Calculations on a Zn atom (bonded to 4 O; 3.97 Å from the defect) at an O vacancy holding one H (charge -1; as H on metal; the missing O was bonded to 3 In; nearest metals In at 1.7 Å, In at 2.3 Å, In at 2.5 Å, In at 3.0 Å and In at 3.0 Å) in amorphous ternary oxide containing indium and zinc in a mole ratio of 2 to 1 with LAK on r2SCAN geometries (remark: such values missed their lab check; a learned potential made the glass; the structure isn't a minimum in HSE06; it may ionize in a larger cell; metals trap two of the electrons, and in HSE06 such forms are almost never as stable as charge +1) yield a quadrupole coupling C_Q of ⁶⁷Zn of -19.8 MHz.
Calculations on the reaction PH3(g) + Cl* → PH2* + HCl(g) (exchange with a surface group; the molecule's H atom bonds to the surface group's Cl atom, and the rest of the molecule stays on the surface) at a surface In atom on otherwise clean InAs(110) (a neighbouring As bears H, 1.57 nm² cell) with RPBE//r2SCAN+rVV10 (remark: not checked against measurements) yield an adsorption energy before reaction (negative if bound) of -0.28 eV and a reaction energy (from the separated reactants to the separated products) of 0.98 eV.